Computed values

[PBEsol at r²SCAN's lattice] ZB indium(III) phosphide, Be–vacancy defect pair (Be_{In}–V_{P}), charge +2, C3v symmetry, local vibrational mode: the 3rd highest of 4 found about its light atoms, in a phonon gap (remark: its lab check passed, but had no case like this; the defect has a further local mode, which wasn't calculated; further local modes may be missing): vibrational wavenumber in the harmonic approximation using a cell with 64 sites and a single k point = 250 1/cm
[binary-encounter-Bethe (BEB) theory on G0W0 levels//ωB97X-D3(BJ)] gaseous MoF5(NHMe), name: pentafluoro(methylamido)molybdenum (remark: not checked against measurements): k_iz (Maxwellian, T_e = 2 eV) = 8.2e-17 m³/s, k_iz (Maxwellian, T_e = 3 eV) = 1.1e-15 m³/s, k_iz (Maxwellian, T_e = 5 eV) = 1e-14 m³/s, k_iz (Maxwellian, T_e = 10 eV) = 7.2e-14 m³/s
[HSE06 on r²SCAN geometries] amorphous Ga-Zn oxide (Ga:Zn = 1:2), O atom (bonded to 2 Ga and 1 Zn; 3.74 Å from the defect) at an O vacancy with one H 2.4 Å away (charge -1; as H on metal; the missing O was bonded to 1 Ga and 3 Zn; the metals nearest to the vacant site are Zn at 1.6 Å, Ga at 1.8 Å, Zn at 2.0 Å, Zn at 2.5 Å and Zn at 3.5 Å) (remark: such values missed their lab check; a learned potential made the glass; metals trap two of the electrons, and in HSE06 such forms are almost never as stable as charge +1): NQCC C_Q for ¹⁷O = 5.28 MHz
[r²SCAN+rVV10 on rescaled rev-vdW-DF2 geometries] Rh in place of one Si atom 5.1 Å below the Si/Ti-terminated Ti5Si3(0001) surface (remark: the same calculation in rev-vdW-DF2 missed its lab check on pure metals; the slab may have a lower magnetic state): Rh-for-Si substitution energy vs. solid rhodium and silicon = 1.20 eV
[HSE06 on r²SCAN geometries] amorphous indium-gallium oxide (1:2 In:Ga), Ga atom (bonded to 4 O; 2.91 Å from the defect) at an O vacancy (charge 0; the missing O was bonded to 2 In and 1 Ga; nearest metals Ga at 1.4 Å, In at 2.1 Å, In at 2.5 Å, Ga at 2.9 Å and Ga at 3.3 Å) (remark: such values missed their lab check; a learned potential made the glass): NQCC C_Q for Ga-71 = -8.1 MHz
[PBEsol on rescaled r²SCAN geometries] Ti (titanium) (P63/mmc, #194), free-standing (10-10) nanofilm (thickness 1.78 nm), 14 atomic layers, both faces Ti-terminated and cut 0.85 Å above the next layer, 300 K, current along [1-210] (remark: not checked against measurements; functionals differ widely on its moments): width-normalised Sharvin conductance G_Sh/W = 15.4 G₀/nm, G_ballistic/A = 0.680 ×10¹⁵ S/m², conductance per unit cross section relative to bulk in the ballistic limit = 1.04, fraction of bulk conductivity at the same constant scattering time = 0.814, percentage of ballistic conductance carried by majority-spin electrons = 56 %
[harmonic transition-state theory on RPBE//rev-vdW-DF2] reaction AlH3(N(CH3)3)* → AlH2(N(CH3)3)* + H* on Al/Rh-terminated RhAl(110) precovered with 11.9 F per nm², 1.01 nm² cell (remark: the surface itself rearranges; the layer rearranges into a lower form than its reference; an adsorbed state may be short-lived; it may split as it lands; the layer has a lower arrangement that the search missed; the saddle has no imaginary mode on a rigid slab; counts from the reactant's rearranged layer; may include a further rebuilding of the surface; the saddle is mainly another motion than the bond's breaking; may be too fast, as any rise to the separated fragments isn't counted): log10 k_fwd (s⁻¹) at 200 °C = 9.8, log10 k_fwd (s⁻¹) at 300 °C = 10.3, log10 k_fwd (s⁻¹) at 400 °C = 10.6
[r²SCAN+rVV10] a 6-atom Fe cluster on monolayer WS2, unreacted with the surface (remark: this method missed its lab check; the flat form isn't level): energy of the non-flat (heaped or upright) geometry referenced to the flat-lying geometry = -1.63 eV
[RPBE//rev-vdW-DF2] Cl transfer from adsorbed SiBrCl3 to the Si/Ti-terminated C54-TiSi2(131) surface (unit cell with a < b < c) to give SiBrCl2* and Cl* (remark: the reactant is unbound in this method, so this means little): reaction barrier measured from the adsorbed reactant = 0.03 eV
[DLPNO-CCSD(T)/CBS//B3LYP-D4 plus ωB97M-V/SMD solvation] aqueous Si-H bond oxidation of SiF3-H by H2O2 (with HCl), 3 further explicit waters, etchant at 1 mol/L, its parts already together, multistep oxidation (remark: this method missed its lab check): relative Gibbs energy of the pre-reactive complex (25 °C, separated reactants as zero) = 28.5 kJ/mol, ΔG_IM relative to the sum of the isolated reactants (adduct intermediate, T = 25 °C) = 50.5 kJ/mol, Gibbs energy of the second transition state relative to the separated reactants (Si-O forms, H-O forms, Si-H breaks, O-O breaks and H transfer, 25 °C) = 93.2 kJ/mol, relative Gibbs energy of the post-reaction complex (25 °C, separated reactants as zero) = -440.9 kJ/mol
[hybrid DFT (HSE06)] trigonal tellurium, interstitial Na atom (Na_{i}), with the pure elements as reservoirs (remark: an unsure finite-size correction; a lower state may be missing; not checked against measurements): defect formation energy at mid-gap = -0.49 eV
[RPBE//rev-vdW-DF2] CH2CH2OH adsorbate on molybdenum (110) with ethylbenzene preadsorbed at an areal density of 1.7 nm⁻², 1.75 nm² cell, PhEt: ethylbenzene (remark: the same calculation in rev-vdW-DF2 missed its lab check on clean surfaces; the search may have missed a lower arrangement of the layer; the clean surface was searched harder than the layer; the clean surface's cell may differ in width): ΔΔE_ads vs. clean surface (positive = weaker binding) = 0.39 eV